Simulation summary

With rev-vdW-DF2, we obtain for an ordered monolayer of the carboxylic acid C7HF5O2 (R-COOH → RCOO* + ½ H2, R = pentafluorophenyl) on Pt(111) (clean surface) (3 molecules per nm², 1 per cell) (remark: this kind of calculation missed its lab check) a monolayer thickness d between the uppermost atoms of the uncoated substrate and of the molecules, neglecting H of 8.3 angstrom.
With HSE06-D3(BJ)//r2SCAN+rVV10, we obtain for the etch step (*O)2SiF2 + Cl2(g) → (*O)SiClF2 + *OCl (Cl2 breaking the Si-O back bond; once the site has reacted with 1 HF) on low quartz SiO2(10-10) with 7.6 vicinal silanols per square nanometre (1.31 nm² cell) (remark: r2SCAN+rVV10 missed its lab check on barriers; a lower path may exist) an activation energy from the adsorbed state of 3.39 eV, a barrier height relative to the separated reactants of 3.06 eV, a reverse barrier height of 0.96 eV and an overall activation energy (maximum energy increase from any state to any subsequent state) of 3.39 eV.
Calculations on the ligand redistribution WHF5(g) + BH3(g) → WH2F4(g) + BH2F(g) with transition-state theory with Eckart tunneling on r2SCAN-D4//ωB97X-D3(BJ) (ωB97X-V for some structures) (remark: not checked against measurements; overstated, as the saddle lies below the reactants) yield a log10 of the high-pressure-limit rate constant (cm³ molecule⁻¹ s⁻¹) at 100 °C of -9.2, a log10 of the high-pressure-limit rate constant (cm³ molecule⁻¹ s⁻¹) at 200 °C of -9.3, a log10 of the high-pressure-limit rate constant (cm³ molecule⁻¹ s⁻¹) at 300 °C of -9.6 and a log10 of the high-pressure-limit rate constant (cm³ molecule⁻¹ s⁻¹) at 400 °C of -10.1.
Calculations on the reaction CH3CH(CH3)CH3* → CH3CH(CH2)CH3* + H* on Al-terminated NiAl(100) with rev-vdW-DF2 (remark: not checked against measurements) yield a ΔE_rxn (species adsorbed separately) of -0.56 eV.
With RPBE//r2SCAN+rVV10, we obtain for the etch step (*NH)2(*O)SiF + HF(g) + H2O(g) → (*NH)2SiF2 + *OH + H2O(g) (HF breaking the Si-O back bond, with H2O as the proton's relay) on amorphous Si2N2O with 1.7 NH2, 3.4 OH and 3.4 NH per nm² (at the Si that starts bonded to F at 1.59, O at 1.64, N at 1.69 and N at 1.71 Å, whose 1.64 Å bond breaks, 1.18 nm² cell) (remark: r2SCAN+rVV10 missed its lab check on barriers; a lower path may exist; a proton is already shared or passed in the adsorbed state; its edge-sharing tetrahedra may be unusually reactive; one patch of a glass that a learned potential made; one site of one small amorphous model; the surface is metastable, as it has a lower form) an activation energy from the adsorbed state of 2.57 eV.
Calculations on P substituting for Si adjacent to B substituting for Si in zircon-type HfO4Si (charge -1, spin 1/2, about C1 symmetry, nucleus: O with 1 P at 1.60 Å and 2 Hf at 2.21 to 2.28 Å, 1.6 Å from the atom with the most spin) with hybrid DFT (HSE06) (remark: this charge is never the stable one) yield an a_iso(¹⁷O) of -15.6 MHz, a ¹⁷O dipolar hyperfine coupling T (A∥ = a_iso + 2T) of -3.84 MHz, an e²qQ/h for ¹⁷O of -5.76 MHz, a nuclear quadrupole coupling asymmetry η of 0.40, a Voronoi spin population of the atom of 0.023 electrons and a s contribution to the site's PAW-sphere spin magnetisation of 0.002 electrons.
With r2SCAN with half a core hole, we obtain for an O atom (neighbours Zn at 1.89 Å (which has 4 O), In at 2.12 Å (5 O), Zn at 2.13 Å (5 O), In at 2.32 Å (6 O)) in amorphous InZnO_x (In/Zn = 2/1) (defect-free, quenched sample 7, 1 eV broadening, energy scale calibrated to ZnO's measured peak) (remark: such values missed their lab check; a learned potential made the glass) an O K-edge onset energy (σ = 0.25 Mb) of 531.50 eV, an intensity-weighted mean energy of the O K-edge absorption (528–548 eV) of 538.30 eV, a X-ray absorption peak energy E_p (O K edge, 1st of 3 peaks) of 533.8 eV, an E_peak (O K-edge XAS, 2nd of 3 peaks) of 536.6 eV and an energy position of peak 3 of 3 in the O K-edge absorption spectrum of 545.8 eV.
Calculations on a W atom (in Cl4W; bonded to 4 Cl, and to 3 Ru of the surface) of reacted WCl6 (split into Cl4W (on Ru) and 2 × Cl (on Ru)) on bare Ru(0001) (coverage 0.99 per nm²) with r2SCAN on r2SCAN+rVV10 geometries (remark: other products may be lower) yield a Bader charge on W in the ground state of 1.57 e, an atoms-in-molecules (AIM) charge on W with the core vacancy present and its charge counted of 1.14 e, a W atomic spin moment (ground state) of 0.00 μB, a W local magnetic moment (spin part, with core hole) of 0.59 μB and an increase in the adsorbate's Bader electron population with the core hole (an overestimate of the charge transfer) of 1.24.
Calculations on an O atom (bonded to 1 In, 2 Ga and 1 Zn; 2.12 Å from the defect) at interstitial H (charge +1; as a hydroxyl; nearest metals In at 2.5 Å, In at 2.5 Å, Ga at 2.5 Å, Ga at 2.5 Å and In at 2.9 Å) in amorphous 2:1:1 indium-gallium-zinc oxide with DFT (r2SCAN) (remark: such values missed their lab check; a learned potential made the glass) yield a C_Q (e²qQ/h) of ¹⁷O of 2.60 MHz and an asymmetry parameter of the nuclear quadrupole interaction of 0.54.
Calculations on the reaction ScCp2Cl* → ScCp2* + Cl* on Al/Sc-terminated Al3Sc(111) precovered with 6.9 Cl per nm² (2.03 nm² cell) with harmonic transition-state theory on RPBE//rev-vdW-DF2 (remark: an adsorbed state may be short-lived; the barrier may be too high, as the path starts above the reactants' lowest state; may be too fast, as any rise to the separated fragments isn't counted) yield a log10 of the forward rate coefficient in s⁻¹ at 200 °C of -9.2, a log10 of the forward rate coefficient in s⁻¹ at 300 °C of -5.6 and a log10 of the forward rate coefficient in s⁻¹ at 400 °C of -3.1.
With PBEsol on HSE06 geometries, we obtain for P substituting for N adjacent to B substituting for Ga in GaN (gallium nitride) (charge +1, spin 1/2, about Cs symmetry, nucleus: B with 3 N at 1.57 to 1.58 Å and 1 P at 2.15 Å, part of the defect, 2.15 Å from the atom with the most spin) (remark: this charge is never the stable one) an isotropic ¹¹B hyperfine coupling constant of -9.10 MHz, a ¹¹B anisotropic hyperfine constant b (A∥ = a + 2b) of 3.27 MHz, a ¹¹B quadrupolar coupling constant C_Q of 1.78 MHz and a Voronoi spin population of the atom of 0.045 electrons.
Calculations on an ordered monolayer of the alkyne C8H6 (R-C≡CH → RCC* + ½ H2, R = phenyl) on Cu(100) (clean surface) with BEEF-vdW on rev-vdW-DF2 geometries (remark: not checked against measurements; a small difference, which magnifies errors) yield an incremental reaction energy per added molecule (3.94 → 4.51 nm⁻², negative if exothermic) of -0.3 eV and an incremental reaction energy per added molecule (4.51 → 5.26 nm⁻², negative if exothermic) of 0.8 eV.
With r2SCAN + Landauer transport, we obtain for Mn substituting for Ru at the Σ5 (210)[001] symmetric tilt grain boundary in CsCl-type RuAl (0.84 solute atoms per nm²) (remark: this method missed its lab check on pure metals' clean boundaries; what a magnetic solute adds depends strongly on the functional; may not be converged) a spin-up channel area-specific resistance of 4.01 fΩ m² and an AR_↓ of 3.97 fΩ m².
With HSE06 on r2SCAN geometries, we obtain for an O atom (bonded to 2 Ga and 1 Zn; 2.85 Å from the defect) at an O vacancy holding two H (charge 0; as two H on metals; the missing O was bonded to 2 Ga and 1 Zn; nearest metals Ga at 1.8 Å, Zn at 2.0 Å, Zn at 3.0 Å, Zn at 3.1 Å and Ga at 3.2 Å) in amorphous GaZnO_x (Ga/Zn = 1/1) (remark: such values missed their lab check; a learned potential made the glass; includes a lasting rearrangement of the glass) a C_Q (e²qQ/h) of ¹⁷O of 4.69 MHz.
With LAK on r2SCAN geometries, we obtain for an O atom (neighbours Ga at 1.87 Å (which has 4 O), In at 2.08 Å (5 O), In at 2.19 Å (6 O); 3.76 Å from the defect) at an O vacancy (charge 0; the missing O was bonded to 2 In, 1 Ga and 1 Zn; nearest metals Zn at 1.5 Å, Ga at 1.6 Å, In at 2.7 Å, In at 2.7 Å and Zn at 3.2 Å) in amorphous In-Ga-Zn oxide (In:Ga:Zn = 2:1:2) (remark: such values missed their lab check; a learned potential made the glass) a C_Q (e²qQ/h) of ¹⁷O of 3.56 MHz and an asymmetry parameter of the nuclear quadrupole interaction of 0.32.
Calculations on a surface Ti atom (bonded to 4 O, and to 2 F of the adsorbate; 1.2 Å below the adsorbate-free surface's top heavy atom; Ti-O 1.78 to 2.08 Å, Ti-adsorbate F 1.98 to 2.06 Å) beside reacted MoF6 (split into F4MoO (with O from the slab, on O and Ti) and 2 × F (on Ti)) on bare (110) surface of rutile TiO2 (coverage 0.87 per nm²) with r2SCAN ΔSCF on r2SCAN+rVV10 geometries (remark: its lab check passed, but had no case like this; its calibration, in a metal, may not carry over; other products may be lower; less sure for a transition metal in a compound) yield a binding energy E_b of the titanium 2p3/2 level with respect to the vacuum level of the surface without adsorbates (calibrated to one measured line) of 463.72 eV.
With r2SCAN ΔSCF on r2SCAN+rVV10 geometries, we obtain for a C atom (in C2H6In; bonded to 3 H and In; C-In 2.15 Å) of reacted InMe3 (split into C2H6In (on F and O) and CH3 (on Zn)) on fluorinated wurtzite ZnO(10-10), with 11.9 F per nm² (coverage 0.75 per nm²) (remark: its lab check passed, but had no case like this; the surface is metastable, as it has a lower form; other products may be lower) a binding energy E_b of the carbon 1s level with respect to the vacuum level of the surface without adsorbates (calibrated to one measured line) of 290.10 eV.
With DD-PBE0 on HSE06 geometries, we obtain for the O vacancy adjacent to Zr substituting for La in hexagonal La2O3 (charge -2, spin 3/2, on the O site with 4 La at a mean 2.39 Å, about C3v symmetry, nucleus: O with 4 La at 2.35 to 2.43 Å, 2.39 Å from the atom with the most spin, mean of 6 alike) an a_iso(¹⁷O) of -0.48 MHz, a ¹⁷O dipolar hyperfine coupling T (A∥ = a_iso + 2T) of -0.65 MHz, an e²qQ/h for ¹⁷O of 0.59 MHz and a Voronoi spin population of the atom of 0.047 electrons.
With rev-vdW-DF2, we obtain for Cu(P(CH3)3)(acac) adsorbed on Al/Cu-terminated η2-CuAl(001) (axes b < c < a) (acac: acetylacetonate) a copper–phosphorus bond length in the adsorbate of 2.24 angstrom and a maximum C-P bond length within the adsorbate of 1.84 angstrom.
Calculations on the reaction Cu* + HCl(g) + 2 CO(g) → Cu vacancy holding 1 H + CuCl(CO)2(g) at a top Cu atom (originally bonded to 1 O) on bare Cu2O(111) (1.24 nm² cell) with RPBE//r2SCAN+rVV10 (remark: not checked against measurements; its electronic state is in doubt) yield an energy of the overall reaction per atom removed of -1.42 eV.
Calculations on a single Zr adatom at an A step (with a square microfacet) of Os(0001) with transition-state theory on r2SCAN+rVV10 (remark: this method missed its lab check on barriers; the program warned about an electronic state; the prefactor is assumed, and may be tenfold off) yield an exchange-mediated step-descent rate per path, 25 °C of 1.8e-05 s⁻¹, an exchange-mediated step-descent rate per path, 100 °C of 0.051 s⁻¹, an exchange-mediated step-descent rate per path, 250 °C of 430 s⁻¹ and an exchange-mediated step-descent rate per path, 400 °C of 65000 s⁻¹.
Calculations on gaseous Co(acac)(CO) (name: (acetylacetonato)(carbonyl)cobalt) with PBE0-D3(BJ)//ωB97X-D3(BJ) (remark: the singlet is spin-contaminated, so the true gap is probably about twice this) yield a singlet energy relative to the triplet (without ZPE) of 0.55 eV.
With DFT (r2SCAN), we obtain for wurtzite-type GaN with lithium substituted on 8.33% and phosphorus on 8.33% of the cation sites (stress-free, one quasi-random Ga40Li4P4N48 cell, uniform polarization reversal through the layered hexagonal structure) (remark: not checked against measurements) a ΔE_sw (switching barrier) of 368.7 meV per formula unit, a relative energy of the reversed state (initial state = 0, dopants not redistributed) of 9.4 meV per formula unit and a switched charge density along c divided by two (P_s) of 135.6 μC cm⁻².
With DFT (r2SCAN), we obtain for NbSi2 (niobium silicide) (P6222) an a of 4.794 angstrom and a unit-cell parameter c of 6.579 angstrom. Measurements on it find a = 4.8, c = 6.59 Å (C40).
With optB86b-vdW on r2SCAN geometries, we obtain for Nb on Hf's site in HfC (Fm-3m) (remark: not checked against measurements) a Nb impurity formation energy, referenced to bulk Nb and bulk Hf of 0.59 eV.
With LAK on r2SCAN geometries, we obtain for an O atom (bonded to 3 Ga; 3.80 Å from the defect) at an O vacancy with one H 3.9 Å away (charge -1; as H on metal; the missing O was bonded to 2 Ga and 2 Zn; the metals nearest to the vacant site are Ga at 1.4 Å, Ga at 1.7 Å, Ga at 2.1 Å, Ga at 3.0 Å and Ga at 3.6 Å) in amorphous GaZnO_x (Ga/Zn = 5/1) (remark: such values missed their lab check; a learned potential made the glass; metals trap two of the electrons) a C_Q (e²qQ/h) of ¹⁷O of 5.56 MHz.
With DFT (r2SCAN), we obtain for Na diffusing interstitially in ZrB2 (zirconium boride) (P6/mmm) a Bader charge of Na in the lowest-energy configuration of 0.67 e, a magnetic moment of Na in the lowest-energy state of 0 μB, a defect-induced volume change upon relaxation, lowest-energy state of 16.5 Å3, a d_min(Na-B) in the lowest-energy configuration of 2.07 angstrom and a d_min(Na-Zr) in the lowest-energy configuration of 2.15 angstrom.
With PBEsol on rescaled r2SCAN geometries, we obtain for an unsupported 2.28-nm-thick nanosheet with (112) faces, made of intermetallic Al3Ti (I4/mmm) (D022 structure, 10 atomic layers, 300 K, current along [11-1]) (remark: not checked against measurements; functionals differ widely on its moments) a ballistic conductance divided by width (G_b/W) of 10.7 G₀/nm, a conductance per unit cross-section in the ballistic limit of 0.363 ×10¹⁵ S/m², a per-area ballistic conductance ratio (G/A)/(G/A)_bulk of 0.705 and a CRTA conductivity divided by the bulk value at identical τ of 0.430.
With r2SCAN+rVV10, we obtain for the etch step SF4(g) → F (on 1 Si) + SF3 (on 1 Si) (SF4 breaking its S-F bond) on bare Si(111)-(2×2) with adatoms and rest atoms (1.54 nm² cell) a fluorine-sulfur distance in the transition-state geometry, for the bond that breaks of 1.85 angstrom and a lower bound on ν‡, the imaginary frequency at the saddle point of 196 cm-1.
Calculations on an O atom (bonded to 1 Ga and 3 Zn at 1.85 to 2.13 Å) in amorphous GaZnO_x (Ga/Zn = 1/2) (defect-free, quenched sample 5) with r2SCAN with semicore states (remark: such values missed their lab check; a learned potential made the glass; the sign means little, as η is near 1) yield a C_Q (e²qQ/h) of ¹⁷O of 2.74 MHz.
With DFT (r2SCAN), we obtain for interstitial Ag in a-C:H (36 at.% H) (charge 0, mean over cells' lowest sites) (remark: the glass is a bond-switching model; charge or spin leaves the guest in some cells) a QTAIM charge of Ag of 0.28 e and a N↑ − N↓ of 1 μB.
With ωB97M-V//ωB97X-D3(BJ), we obtain for the reactant complex of the gas-phase abstraction Ir(acac)(CO)2 + F → Ir(CH3C(O)CHC(CH2)O)(CO)2 + HF (doublet; acac: acetylacetonate) (remark: not checked against measurements) a ΔH_298 with respect to the isolated reactants of -209.8 kJ/mol.